Computed values

Q: What does GAM give for the (001) face of Ba2Se3 in #2 (film thickness 13.0 Å)?
A: The CBM depth below vacuum is 2.58 eV.

Task: estimate the PBEsol result for the Bi_Mn defect (next to 6 Te and 1 Ti) in Mn2TiCrTe6 in #146 (on 1 of 8 sublattice sites).
Answer: cell parameter a 6.883 Å, cell parameter along the c axis 17.80 Å, ⟨d⟩ from the doped site to its 7 NNs 3.054 Å and lattice volume change on a per-atom basis 4.880 %

Task: estimate the HSE06 result for the neutral H_i defect in ScRu6P4 in #187 (33-atom simulation cell, with respect to the elemental phases) (remark: doubtful: it includes the strain energy of another functional's geometry).
Answer: E_f 0.34 eV

Task: estimate the HSE06 result for the (11-20) surface of VW2CN2 in P-6m2 (7.1 Å film).
Answer: electron work function 4.93 eV

Q: What does HSE06 give for NbMo5Pt2 in P-4m2?
A: The DOS near E_F (about ±0.4 eV) is 0.819 states/eV per atom.

Q: What does PBEsol give for Sc4AsSe3 in #139?
A: The ΔH_f is -1.65 eV per atom.

Task: estimate the SCAN+rVV10 result for a neutral In vacancy (site 4 of 6) in In6Ga2Te3Se5 in P3m1 (48-atom cell, from the pure elements) (remark: doubtful: it includes the strain energy of another functional's geometry).
Answer: E_f 2.20 eV

Q: What does rev-vdW-DF2 give for the (001) face of LaIrGe2 in #63 (film thickness 8.7 Å)?
A: The calculated band gap is 0.00 eV.

Task: estimate the HSE06 result for a slab cut parallel to the (100) plane of CaIr2GaSi (about 8 Å thick, orientation given in the ordered crystal's axes, with lanthanum in place of the outermost calcium).
Answer: calculated band gap 0.00 eV

Q: What does r2SCAN give for the Zn_Cu defect in Rh2CuAl in #225 (on 1 of 8 sublattice sites)?
A: The DOS near E_F (about ±0.4 eV) is 0.785 states/eV per atom.

Task: estimate the r2SCAN result for VMoGe4 in #65.
Answer: DOS near E_F (about ±0.4 eV) 0.370 states/eV per atom and ΔE_mix vs. I4/mmm MoGe2 and I4/mmm VGe2 0.879 meV atom⁻¹

Q: What does HSE06 give for Pt substituting for Au in TiAu2Al in Fm-3m (1 in 16)?
A: The substitution energy is -1.37 eV.

Q: What does HSE06 give for the (010) face of HfRh6Al5 in #65 (film thickness 6.3 Å)?
A: The calculated band gap is 0.00 eV.

Q: What does LDA give for the (101) face of Ti3Zn2Ga in #123 (film thickness 8.1 Å)?
A: The electron work function is 4.07 eV.

Task: estimate the PBEsol result for Lu substituting for Ba (4-fold site) in LiBa2ReN4 in P21/m (1 in 8).
Answer: calculated widest gap in the density of states around E_F 1.790 eV and calculated occupied-unoccupied gap 0.000 eV

Task: estimate the PBEsol result for the neutral V_N defect (site 5 of 5) in Nb3Mo3CN5 in #156 (48-atom simulation cell, with respect to the elemental phases).
Answer: E_f 2.00 eV

Q: What does r2SCAN give for the (010) surface of C54 TiGe2 in Fddd (8.5 Å film)?
A: The DOS near E_F (about ±0.2 eV) is 0.483 states/eV per atom.

Q: What does PBEsol give for the (110) face of TaRu5Si4 in #123 (film thickness 8.2 Å)?
A: The γ_surf is 2.31 J m⁻².

Q: What does LDA give for the Fe_Ni defect (4-fold site) in Y2RhNi3Ga4 in #21 (on 1 of 9 sublattice sites) (remark: doubtful: it includes the strain energy of another functional's geometry)?
A: The substitution energy is 0.93 eV.

Task: estimate the SevenNet-0 (machine-learned potential) result for TlMnVCl6 in P312 (remark: without LO-TO splitting).
Answer: maximum zone-center phonon frequency (no LO-TO splitting) 257 1/cm

Task: estimate the optB88-vdW result for the neutral K_i defect in KNiIrCl6 in #149 (27-atom supercell).
Answer: net spin magnetization integrated over the cell 5 μ_B and highest spin magnetic moment among all atomic sites 1.315 μ_B

Task: estimate the HISS result for the (110) surface of Mo8Ru in I4/mmm (13.2 Å film).
Answer: electron work function 4.89 eV

Task: estimate the LDA result for ScAl5N6 in #157.
Answer: harmonic average of the effective mass of holes over crystal directions 1.110 m0

Q: What does PBEsol give for the Ge_Sn defect in Ca3ZnAl3Sn2 in #157 (on 1 of 12 sublattice sites)?
A: The DOS near E_F (about ±0.4 eV) is 0.352 states/eV per atom.

Task: estimate the vdW-DF2 result for the neutral S_Cl defect in chromium sulfide chloride (CrSCl) in #59 (24-atom supercell).
Answer: net spin magnetization integrated over the cell 23 μ_B and highest spin magnetic moment among all atomic sites 2.877 μ_B

Q: What does r2SCAN give for the (001) face of Mg2BN2Br in #15 (film thickness 12.2 Å)?
A: The E_vac − E_VBM is 6.05 eV.

Task: estimate the PET-OMAD-S (machine-learned potential) result for the La_Sr defect (18-fold site) in Sr3Ag9In2 in #12 (on 1 of 6 sublattice sites).
Answer: substitution energy 0.11 eV

Task: estimate the PBEsol result for the (010) face of NiSbO2 in #20 (film thickness 8.4 Å).
Answer: mean nearest-neighbor separation 1.932 Å, z_max − z_min of the slab's atomic positions 7.750 Å and smallest interatomic separation 1.823 Å

Task: estimate the HSE06 result for silver aluminum selenide (AgAlSe2) in #115.
Answer: incompressibility 57 GPa

Task: estimate the r²SCAN+rVV10 result for the neutral V_Se defect (site 1 of 3) in Mo4S4Se3Te in #8 (24-atom supercell) (remark: doubtful).
Answer: net spin magnetization integrated over the cell 0.125 μ_B and highest spin magnetic moment among all atomic sites 0.083 μ_B

Task: estimate the BLYP result for Ag substituting for Pd in B2 MnPd in Pm-3m (1 in 16).
Answer: DOS near E_F (about ±0.4 eV) 0.721 states/eV per atom, net spin magnetization integrated over the cell 0.000 μ_B and highest spin magnetic moment among all atomic sites 3.707 μ_B

Q: What does HSE06 give for the (110) surface of Au3In2Bi2 in C2/m (8.1 Å film)?
A: The DOS near E_F (about ±0.2 eV) is 0.390 states/eV per atom.